First-principles data

Within r2SCAN-D4//ωB97X-D3(BJ), gaseous MoCp (name: (cyclopentadienyl)molybdenum) is found to have an adiabatic electron affinity of 1.06 eV.

gaseous CrO (name: chromium monoxide) was studied in PBE0-D3(BJ)//ωB97X-D3(BJ) (remark: a ground state's spin is unsure), where its adiabatic electron affinity equals 1.16 eV.

Within B2GP-PLYP-D3(BJ)//ωB97X-D3(BJ), gaseous CoCl2(AsH3) (name: (arsine)dichlorocobalt) (remark: not checked against measurements; another form is lower in this method) is found to have an AEA (anion consists of loosely bound fragments) of 2.32 eV and a vertical detachment energy (VDE) of the anion as a loosely bound fragment complex of 2.93 eV.

Within B2GP-PLYP-D3(BJ)//ωB97X-D3(BJ), gaseous MoCl3(NCMe)2 (name: bis(acetonitrile)trichloromolybdenum) (remark: not checked against measurements; a ground state's spin is unsure; the ion may have a lower form) is found to have an AEA (anion consists of loosely bound fragments) of 1.63 eV.